YMoN3 (Cmcm) by r2SCAN => isochoric specific heat at 298 K 0.404 J/(g K)
Ag3AsO4 (R3c) by r2SCAN => isochoric specific heat at 298 K 0.355 J/(g K)
BiKMg (#129) by r2SCAN+rVV10 => isochoric specific heat at 298 K 0.265 J/(g K)
Ba2Mn2OSb2 (#194) by r2SCAN+rVV10 => isochoric specific heat at 298 K 0.255 J/(g K)
BeCrNd3S7 (#173) by r2SCAN => isochoric specific heat at 298 K 0.371 J/(g K)
CaCoO7P2 (#2) by r2SCAN+U => isochoric specific heat at 298 K 0.664 J/(g K)
Ca2HfS5Zn (#36) by r2SCAN => isochoric specific heat at 298 K 0.425 J/(g K)
Co5MnSe8 (#216) by r2SCAN => isochoric specific heat at 298 K 0.328 J/(g K)
AlO(OH) (Pmn21) by r2SCAN => isochoric specific heat at 298 K 0.848 J/(g K)
La2(HPO3)3·2H2O (#2) by r2SCAN => isochoric specific heat at 298 K 0.596 J/(g K)
BLa3O9Te (#173) by r2SCAN => isochoric specific heat at 298 K 0.370 J/(g K)
BaCuS2ScSe (#63) by r2SCAN => isochoric specific heat at 298 K 0.362 J/(g K)
Ba2V3O9 (P21) by r2SCAN+U => isochoric specific heat at 298 K 0.460 J/(g K)
BaFe(SeO4)2 (P-1) by r2SCAN+U => isochoric specific heat at 298 K 0.467 J/(g K)
Nd3Si2O8Cl (Pnma) by r2SCAN => isochoric specific heat at 298 K 0.392 J/(g K)
AgI3Tl2 (#148) by r2SCAN+rVV10 => isochoric specific heat at 298 K 0.165 J/(g K)
MnO6SnTe (#163) by r2SCAN+U => isochoric specific heat at 298 K 0.417 J/(g K)
Cu2O7V2 (#2) by r2SCAN => isochoric specific heat at 298 K 0.594 J/(g K)
In2S2Te2Zn (#1) by r2SCAN+rVV10 => isochoric specific heat at 298 K 0.268 J/(g K)
orthorhombic AgSCN (Pnnm) by r2SCAN => isochoric specific heat at 298 K 0.475 J/(g K)
La3O12Sb5 (#217) by r2SCAN => isochoric specific heat at 298 K 0.338 J/(g K)
3C-SiC (F-43m) by r2SCAN => isochoric specific heat at 298 K 0.660 J/(g K)
Na2O7Se2 (#2) by r2SCAN => isochoric specific heat at 298 K 0.653 J/(g K)
Ba2N2O12Si6Sr (#147) by r2SCAN => isochoric specific heat at 298 K 0.499 J/(g K)
Ru2ZrSi (Fm-3m) by r2SCAN => isochoric specific heat at 298 K 0.283 J/(g K)
BaF6GaIn (#156) by r2SCAN => isochoric specific heat at 298 K 0.456 J/(g K)
Cu2O4W (#2) by r2SCAN => isochoric specific heat at 298 K 0.361 J/(g K)
AsAuCaSr (#216) by r2SCAN+rVV10 => isochoric specific heat at 298 K 0.243 J/(g K)
BaY2GeN4 (Cmcm) by r2SCAN => isochoric specific heat at 298 K 0.365 J/(g K)
ZnIn2Te2Se2 (P1) by r2SCAN+rVV10 => isochoric specific heat at 298 K 0.238 J/(g K)
AuInSe2 (#84) by r2SCAN+rVV10 => isochoric specific heat at 298 K 0.204 J/(g K)
Ba2HN (#166) by r2SCAN => isochoric specific heat at 298 K 0.294 J/(g K)